AgAuC2N2S2 [Cc] / OFR2 (remark: doubtful: it includes the strain energy of another functional's geometry) / enthalpy of mixing ΔH_mix from the C2/c end members AgCNS and AuCNS: 1.871 meV atom⁻¹